the gas-phase dissociative ionization e⁻ + GeMe3(tBu) → GeMe3⁺ + tBu + 2 e⁻ by B2GP-PLYP-D3(BJ)//ωB97X-D3(BJ) (remark: not checked against measurements) -> thermodynamic energy threshold E_thr at 0 K 9.36 eV
a-InGaZnO4 (6.9 OH/nm²), HfCl4 adsorbed on a full inhibitor layer of butanethiol (bound by BuSH + OH* → C4H9S* + H2O; 5.2 per nm²), supercell area of 1.16 nm² by optB88-vdW//r²SCAN+rVV10 (remark: not checked against measurements; one patch of a glass that a learned potential made; the slab has a lower form) -> non-dissociative adsorption energy (negative if bound) -0.51 eV